Formula  Method  Remark  Shortest bond from adsorbate Rh to surface Rh [Å]  Shortest bond from adsorbate C to surface Rh [Å]  Shortest bond from adsorbate Cl to surface Rh [Å]  Longest Rh-C bond length within the adsorbate [Å]  C-O bond length within the adsorbate [Å]  Rh-Cl bond length within the adsorbate [Å]
RhCl(CO)2 on the (211) surface of rhodium  rev-vdW-DF2  some starts fell apart, so it may be short-lived  2.71  1.94  2.51  2.04  1.18  2.50